DFT results

Q: What does PET-MAD-S 1.6 (machine-learned potential) give for Sc3Ru2Cu (P4/mmm)?
A: The G_Hill is 54.22 GPa, the Hill Young's modulus E_H is 139.7 GPa, the second-order elastic constant C11 is 217.8 GPa, the second-order elastic constant C12 is 49.54 GPa, the second-order elastic constant C13 is 67.37 GPa and the second-order elastic constant C33 is 185.2 GPa.

Task: estimate the MACE-MPA-0 (machine-learned potential) result for NO2ScZn2 (Cmc2_1).
Answer: G_Hill 31.65 GPa, Hill Young's modulus E_H 86.73 GPa, polycrystalline Poisson's ratio ν (Hill average) 0.370, isotropic aggregate V_P 5.652 km/s, isotropic aggregate V_S 2.567 km/s and Debye temperature from elastic wave velocities 368.6 K

Task: estimate the DFT-PBEsol result for BiCu2Sn4 (R-3m).
Answer: G_Hill 16.51 GPa, Hill Young's modulus E_H 45.81 GPa, second-order elastic constant C11 85.66 GPa, second-order elastic constant C12 52.29 GPa, second-order elastic constant C13 61.68 GPa and second-order elastic constant C33 90.74 GPa

Q: What does DFT-PBEsol give for Si3Sn (P-3m1)?
A: The G_Hill is 41.55 GPa, the Hill Young's modulus E_H is 104.9 GPa, the second-order elastic constant C11 is 129.4 GPa, the second-order elastic constant C12 is 52.60 GPa, the second-order elastic constant C13 is 32.32 GPa and the second-order elastic constant C33 is 168.1 GPa.